DFT results

- Rb2CuFeCl6 [P-3m1]: r²SCAN+rVV10 density 3.43 g/cm³, energy above competing phases -14 meV/atom, cohesive energy 3.43 eV/atom
- Zr₃Nb₂Si₃C [P6₃/mcm]: r2SCAN density 6.39 g/cm³, energy above competing phases 2 meV/atom, cohesive energy 6.66 eV/atom, states at Fermi level 0.18 per eV per atom
- ZnFeO₃ [P1̄]: r2SCAN density 5.64 g/cm³, energy above competing phases 27 meV/atom, cohesive energy 4.41 eV/atom
- CsAgTe [I4/mmm]: r2SCAN density 3.83 g/cm³, energy above competing phases 84 meV/atom, cohesive energy 2.62 eV/atom